DFT results

crystal & symmetry & case & theory & remark & energy of formation [eV] \\
\hline
Y$_{6}$ZnSe$_{5}$ & C2/m, no. 12 & neutral V$_{\mathrm{Se}}$ defect (site 2 of 3), 36-atom cell, μ$_{i}$ = μ$_{i}$(pure element) & PBEsol & - & 4.16 \\
ordered LiInS$_{0.5}$Te$_{1.5}$ & C2, no. 5 & neutral V$_{\mathrm{Te}}$ defect (site 2 of 2), 32-atom cell, μ$_{i}$ = μ$_{i}$(pure element) & PBEsol & - & 1.71 \\
CaRh2 & Fd-3m & neutral N interstitial, 24-atom cell, Ca-rich & r2SCAN & doubtful & 0.03 \\
La$_{2}$Mn$_{3}$RhP$_{4}$ & P$\bar{4}$m2, no. 115 & neutral Rh$_{\mathrm{Mn}}$ defect (site 3 of 3), 30-atom cell, μ$_{i}$ = μ$_{i}$(pure element) & PBEsol & doubtful: the cells may be in different spin or electronic states, so their differences needn't come from the stated change & -0.45 \\
YSc$_{5}$InN$_{7}$ & Cm, no. 8 & neutral V$_{\mathrm{N}}$ defect (site 6 of 7), 28-atom cell, μ$_{i}$ = μ$_{i}$(pure element) & r2SCAN+D3(BJ)-ATM & - & 2.70 \\
K$_{2}$ThSnSe$_{4}$ & P2/m, no. 10 & neutral H$_{\mathrm{i}}$ defect, 32-atom cell, μ$_{i}$ = μ$_{i}$(pure element) & HSE06 & doubtful: it includes the strain energy of another functional's geometry & 1.89 \\
calcium indate & Cmcm, no. 63 & neutral V$_{\mathrm{Ca}}$ defect, 28-atom cell, μ$_{i}$ = μ$_{i}$(pure element) & HSE06 & doubtful: it includes the strain energy of another functional's geometry & 10.08 \\
CuCoCr$_{4}$S$_{8}$ & F$\bar{4}$3m, no. 216 & neutral V$_{\mathrm{S}}$ defect (next to 3 Cr and 1 Cu), 28-atom cell, μ$_{i}$ = μ$_{i}$(pure element) & HSE06 & doubtful: it includes the strain energy of another functional's geometry & 1.43 \\
Y2Sc3AlN6 & Pm & neutral N vacancy (site 3 of 6), 24-atom cell, from the pure elements & r2SCAN+D3(BJ) & - & 3.95 \\
Sc$_{5}$RhPd$_{4}$ & P4/mmm, no. 123 & neutral Sc$_{\mathrm{Pd}}$ defect (14-fold site), 40-atom cell, μ$_{i}$ = μ$_{i}$(pure element) & PET-MAD-S 1.6 (machine-learned potential) & doubtful: a label or description may not fit the structure that was computed & 2.70 \\
Fe$_{6}$Ga$_{2}$Al & C2/m, no. 12 & neutral Al$_{\mathrm{Fe}}$ defect (next to 1 Al, 9 Fe and 4 Ga), 27-atom cell, μ$_{i}$ = μ$_{i}$(pure element) & r2SCAN+rVV10 & doubtful: it includes the strain energy of another functional's geometry & 0.21 \\
SrMg$_{8}$Zn$_{4}$ & I4/mmm, no. 139 & neutral V$_{\mathrm{Sr}}$ defect, 52-atom cell, μ$_{i}$ = μ$_{i}$(pure element) & vdW-DF-cx & doubtful: it includes the strain energy of another functional's geometry & 2.67 \\